{"formula": "interstitial boron close to the interface of SiO2 with the (001) face of silicon (model 2)", "case": "0.6 Å into the Si from interface 1, bonded to 2 O + 1 Si at charge +1, bonded to 2 O + 1 Si at charge -1", "xc": "TASK", "remark": "one site in one model; includes a wider rearrangement of the stack; not converged with the cell's size; the same calculation in HSE06 missed its lab check", "defect effective U parameter centered on charge state 0 [eV]": 0.91}
{"formula": "a-Si3N4 surface at coverages of 4.3 nm⁻² for NH2 and 4.3 nm⁻² for NH", "case": "etch step (*N)SiF3 + H2O(g) → *NH + SiF3(OH)(g) (H2O breaking the last Si-N back bond; once the site has reacted with 2 HF), at the Si that starts bonded to F at 1.58, F at 1.58, F at 1.58 and N at 1.67 Å, whose 1.67 Å bond breaks, 1.16 nm² cell", "xc": "transition-state theory on r²SCAN+rVV10", "remark": "this method missed its lab check on barriers; a lower path may exist; its edge-sharing tetrahedra may be unusually reactive; one patch of a glass that a learned potential made; one site of one small amorphous model; the surface is metastable, as it has a lower form", "log10(r/s⁻¹) for barrier crossing per vacant site from the gas at 1 Torr and 25 °C": -11.8, "log10(r/s⁻¹) for barrier crossing per vacant site from the gas at 1 Torr and 250 °C": -6.0, "log10(r/s⁻¹) for barrier crossing per vacant site from the gas at 1 Torr and 600 °C": -2.8, "log10 of the rate constant in s⁻¹ for reaction from the adsorbed state at 25 °C": -9.5, "log10 of the rate constant in s⁻¹ for reaction from the adsorbed state at 250 °C": -0.5, "log10 of the rate constant in s⁻¹ for reaction from the adsorbed state at 600 °C": 4.3}
{"formula": "amorphous SiO2 covered with Si-CH3 at 4.1 per 100 Å²", "case": "recoil ejection of Si(CH3) from the surface, kick along the outward normal to the group Si(CH3) as a whole, which has 3 Si-O bonds to the surface and whose Si lies 2.25 Å below the highest atom, 1.45 nm² cell at 0 K, one trajectory after a recoil of 30.63 eV, the departing fragment being the kicked atoms with any ligands that hung on them, less any that have broken away", "xc": "r²SCAN molecular dynamics", "remark": "a learned potential made the glass", "maximum force holding the departing fragment back [eV/Å]": 9.25, "rise of the leaving fragment at the point of greatest force pulling it back [Å]": 1.35}
{"formula": "MgZnSe2", "sg": "P-4m2", "case": "Si_i, an ordered alloy", "xc": "DD-RSH-CAM", "remark": "a lower state may be missing; this method missed its lab check", "trap level Et − Ev (0/2-) [eV]": 3.38, "trap depth Ec − Et (0/2-) [eV]": 0.37}
{"formula": "O vacancy with added NH near the interface of amorphous SiO2 on amorphous InGaZnO4", "case": "3.3 Å into the amorphous InGaZnO4 from interface 1", "xc": "HSE06", "remark": "one site in one model; the passivant doesn't stay bonded at the defect; its depth differs with its charge; this method missed its lab check", "A_iso(14N) of the atom with the highest spin population, q = +5 [MHz]": 12.2}
{"formula": "amorphous In-Ga-Zn oxide (In:Ga:Zn = 1:3:6)", "case": "In atom (neighbours O at 2.06, 2.07, 2.15, 2.17 and 2.62 Å; nearest metal Ga at 2.93 Å; 2.51 Å from the defect) at an O vacancy (charge +2; the missing O was bonded to 1 In, 1 Ga and 2 Zn; nearest metals Ga at 2.2 Å, Zn at 2.2 Å, Zn at 2.3 Å, In at 2.5 Å and Zn at 2.9 Å)", "xc": "r²SCAN", "remark": "not checked against measurements; a learned potential made the glass; without the cell's charged background, about 0.2 eV higher per unit of positive charge; with the core hole its sign may differ", "initial-state In 1s core-level shift (CLS) from the mean In binding energy in the defect-free film [eV]": 0.72, "initial-state In 1s core-level binding energy shift relative to the same atom in the defect-free structure [eV]": 0.55}
{"formula": "inward diffusive transport of O at the mixed Al–Rh termination of RhAl(110)", "case": "1.3 O atoms/nm², from its most stable site on the surface to that up to 2.15 Å deep", "xc": "r²SCAN+rVV10 on rescaled rev-vdW-DF2 geometries", "remark": "not checked against measurements", "overall classical barrier height (ZPE excluded) [eV]": 3.68}
{"formula": "monoclinic ZrO2", "sg": "P21/c", "case": "Cr_Zr, charge -2, spin 2, about C1 symmetry, nucleus: Zr with 7 O at 2.05 to 2.32 Å, 3.52 Å from the atom with the most spin", "xc": "HSE06", "remark": "hardly checked against measurements for such a metal; the isotropic part is numerically unsure by about 3 MHz; the isotropic part lacks core polarization", "A(⁹¹Zr) principal value (smallest in magnitude) [MHz]": -0.70, "⁹¹Zr principal hyperfine coupling constant of intermediate magnitude [MHz]": -0.79, "⁹¹Zr principal hyperfine coupling constant of largest magnitude [MHz]": -1.28}
{"formula": "As-substituted 2H-MoTe2 (P63/mmc, 6.25% of the Te sublattice, 1.6×10²¹ dopants/cm³)", "case": "bulk layered crystal, periodic array of neutral dopants, at the undoped r2SCAN+rVV10 lattice, no spin-orbit coupling", "xc": "r²SCAN on r²SCAN+rVV10 geometries", "remark": "not checked against measurements; its carriers are neither clearly free nor bound; the valence band edge is ill-defined", "ΔE on doping of the lowest split VBM level [eV]": -0.373, "SW of the lowest VBM sublevel [%]": 35, "doping-induced shift of the second-lowest VBM-derived level [eV]": 0.427, "spectral weight (SW) of the second lowest of the levels split from the top of the valence band [%]": 60}
{"formula": "2H-AlN", "case": "Y_Al-H_i complex, charge 0, spin 1/2, about Cs symmetry, nucleus: N with 4 Al at 1.88 to 1.91 Å, 2.27 Å from the atom with the most spin", "xc": "HSE06", "remark": "this charge is never the stable one", "¹⁴N isotropic hyperfine coupling constant [MHz]": 10.6, "¹⁴N anisotropic hyperfine constant b (A∥ = a + 2b) [MHz]": 3.87, "e²Qq/h (¹⁴N) [MHz]": -0.09, "∫(ρ↑ − ρ↓) dV over the atom's Voronoi cell [electrons]": 0.070, "local s-channel spin population (PAW-sphere projection) [electrons]": 0.005, "atomic p spin population ρp (PAW sphere) [electrons]": 0.049}
{"formula": "HfZrO4", "sg": "Pc", "case": "Ta_Hf, net spin 2 μB at charge -1 and 1 μB at charge -2", "xc": "r²SCAN", "remark": "one charge is never the lowest (negative U); such values missed their lab check", "relaxation energy in charge state -1, from the equilibrium geometry of charge state -2 [eV]": 1.53, "Huang–Rhys factor in charge state -1, starting from the geometry of charge state -2": 61, "effective phonon energy ħΩ in charge state -1, along the -1/-2 configuration coordinate [meV]": 22, "effective phonon energy ħΩ in charge state -2, along the -1/-2 configuration coordinate [meV]": 21}
{"formula": "*CH3OH → *CH3O + *H on CO*-precovered Mo(321), 9.0 CO* nm⁻²", "case": "1.11 nm² cell", "xc": "rev-vdW-DF2", "remark": "this method missed its lab check on clean surfaces' barriers; the layer has a lower arrangement that the search missed; the layer rearranges into a higher form than its reference, and a lower one may exist; the search may have missed a lower arrangement of the layer; any barrier to entering the layer is left out", "ETS − E(gas-phase reactant) [eV]": -0.44}
{"formula": "cubic Sc2O3", "case": "Al_Sc, on the Sc site with 6 O neighbours at a mean 2.12 Å, net spin 1 μB at charge +1 and 0 μB at charge 0, in a metastable form at charge +1", "xc": "HSE06", "remark": "such energies were too low in their lab check", "vertical PL energy, conduction band electron captured by the defect at q = +1 [eV]": 3.94, "vertical photoionization energy for hole emission from charge state +1 [eV]": 1.77}
{"formula": "additional iridium atom in the amorphous Sc2O3 matrix", "case": "charge +1, Fermi level at mid-gap, mean over cells' lowest sites", "xc": "r²SCAN", "remark": "not checked against measurements; a learned potential made the glass", "insertion energy relative to bulk Ir [eV]": 2.75, "incorporation energy relative to an isolated Ir atom [eV]": -4.35}
{"formula": "ligand redistribution Hf(CH3)I3(g) + Al(CH3)3(g) → Hf(CH3)2I2(g) + Al(CH3)2I(g)", "xc": "collision-limit rate theory on ωB97M-V//ωB97X-D3(BJ)", "remark": "not checked against measurements; no saddle was found, and the real rate may be far lower", "upper limit to log₁₀ k at 100 °C (high-pressure limit, k in cm³ molecule⁻¹ s⁻¹)": -11.2, "upper limit to log₁₀ k at 200 °C (high-pressure limit, k in cm³ molecule⁻¹ s⁻¹)": -10.5, "upper limit to log₁₀ k at 300 °C (high-pressure limit, k in cm³ molecule⁻¹ s⁻¹)": -10.2, "upper limit to log₁₀ k at 400 °C (high-pressure limit, k in cm³ molecule⁻¹ s⁻¹)": -9.9}
{"formula": "wurtzite-structure CdSe (P6₃mc) with an Al concentration of 1.1×10²¹ cm⁻³, i.e. 6.25% of the Cd replaced", "case": "periodic array of neutral dopants, at the undoped r2SCAN+rVV10 lattice, no spin-orbit coupling", "xc": "TASK on r²SCAN geometries", "remark": "the same calculation in HSE06 missed its lab check", "optical effective mass of electrons m*_opt [m0]": 0.474, "bare plasma frequency ωp [eV]": 1.79}